Computed values

At the r²SCAN shifted to the HSE06 gap level, CsBiCuF6 [P1] shows an onset of direct absorption at 1 per μm of 5.02 eV, a calculated onset above band gap of 0.12 eV, an onset of direct absorption at 10 per μm of 7.67 eV, a direct absorption at 589 nm of 0.00 per μm and an efficiency of an ideal solar cell 0.5 μm thick by direct absorption of 0.0 %. At the r²SCAN+rVV10 shifted to the HSE06 gap level, monoclinic RbSrBeBr5 [C2/c, monoclinic] shows an onset of direct absorption at 1 per μm of 5.85 eV, a calculated onset above band gap of 0.14 eV, an onset of direct absorption at 10 per μm of 6.51 eV, a direct absorption at 589 nm of 0.00 per μm and an efficiency of an ideal solar cell 0.5 μm thick by direct absorption of 0.0 %.